At the r²SCAN+rVV10 level, A15 Nb3Au(110)/fcc Cu(100), coincidence cell 3 shows an ideal work of separation of 3.93 J/m², a d_min (film–substrate) of 2.63 angstrom and a contact potential difference of -0.351 eV.

According to r²SCAN+rVV10, cubic MgSe2(110)/cubic SrO(100) has an ideal work of separation of 0.655 J/m², a d_min (film–substrate) of 1.86 angstrom and an interface dipole potential step ΔV of 1.97 eV.

According to r²SCAN+rVV10, orthorhombic AlGaN2(010) [wurtzite (10-10)]/orthorhombic Zn2SnO4(101) [spinel (111)] has an ideal work of separation of 2.12 J/m², a d_min (film–substrate) of 1.88 angstrom and an interface dipole potential step ΔV of 0.360 eV.

At the r²SCAN+rVV10 level, fcc Au(110)/chalcopyrite MgGeAs2(110) (remark: this method failed a lab check: work of separation) shows an ideal work of separation of 1.48 J/m².